Calculations on NiCl surface species on a Ni2Al3(10-11) slab with aluminum termination with rev-vdW-DF2 yield a d(Ni_ads–Al_surf), shortest of 2.35 angstrom, a d(Cl_ads–Al_surf), shortest of 2.34 angstrom and a Ni-Cl bond length of the adsorbed species of 2.27 angstrom.

Calculations on Ni(CH2CHCH2)2 adsorbed on Al/Ni-terminated NiAl(110) precovered with 10.7 H per nm² (0.94 nm² cell) with rev-vdW-DF2 (remark: the layer rearranges into a higher form than its reference, and a lower one may exist) yield a d(Ni_ads–Al_surf), shortest of 2.43 angstrom, a nearest-neighbour distance from adsorbate Ni to surface Ni of 2.57 angstrom, a d(C_ads–Al_surf), shortest of 2.07 angstrom, a longest Ni–C bond in the adsorbed species of 2.22 angstrom and a r_max(C–C), adsorbate-internal bonds of 1.47 angstrom.